DFT results

Formula & Symmetry & System & Theory & Remark & Result \\
\hline
barite (BaSO4) & - & (001) surface, film thickness 3.6 Å & DFT (LDA) & - & ionization potential 6.2 eV \\
orthorhombic AuTlSb & Pna2_1 & neutral Au-site vacancy (site 2 of 2), vs. pure elements, 24 atoms/cell & rev-vdW-DF2 & doubtful: it includes the strain energy of another functional's geometry & formation energy 0.4 eV \\
BaPdSi3 & I4mm & Bi substituting for Si (5-fold site), 1 in 15 & hybrid DFT (HSE06) & - & density of states within about 0.4 eV of the Fermi level 0.283 states/eV per atom \\
orthorhombic SrCuSn2 & Cmcm & (001) surface, film thickness 4.5 Å & DFT (r2SCAN) & - & work function 3.7 eV \\